Calculated properties

Crystal; Space group; System; Functional; Remark; Result; experiment
CuC2N3; #63; -; r2SCAN0; -; "calculated widest gap near the Fermi level 4.365 eV; calculated gap between filled and empty levels 4.365 eV"; -
AlYO2S; #99; Ca-on-Y substitution (Ca_Y), 12.5% Ca-doped; MVS; -; "calculated widest gap near the Fermi level 4.386 eV; calculated gap between filled and empty levels 0.000 eV"; -
CsSrCl3; P4/mbm; Br substituting for Cl (2-fold site), 1 in 18; HSE06; -; "calculated widest gap near the Fermi level 6.303 eV; calculated gap between filled and empty levels 6.303 eV"; -
Al3GaPAs3; #25; Hg-on-Ga substitution (Hg_Ga), substituted fraction x = 1/4; HSE06; -; "calculated widest gap near the Fermi level 1.822 eV; calculated gap between filled and empty levels 0.000 eV"; -
AlGa4P3As2; #160; In-on-Ga substitution (In_Ga) (site 1 of 4), substituted fraction x = 1/16; DD-r2SCANH; -; "calculated widest gap near the Fermi level 2.075 eV; calculated gap between filled and empty levels 2.075 eV"; -
MgSc2SnN4; Pmm2; neutral Sn vacancy, 32-atom cell; B3PW91; doubtful: the moment doesn't fit the electron count, so bands are partly filled on this k-mesh; "calculated widest gap near the Fermi level 1.487 eV; calculated gap between filled and empty levels 0.000 eV; net spin moment of the cell 2.997 μB; largest spin moment on one atom 0.938 μB"; -
TaKO3; #221; Cd-on-K substitution (Cd_K), substituted fraction x = 1/8; HSE06; -; "calculated widest gap near the Fermi level 3.613 eV; calculated gap between filled and empty levels 0.000 eV"; undoped TaKO3 (perovskite, cubic, Pm-3m): band gap 3.62 eV (286 K, second of two analyses, Faraday effect)
CdMg2Se3; #9; -; HSE06; -; "calculated widest gap near the Fermi level 2.852 eV; calculated gap between filled and empty levels 2.852 eV"; -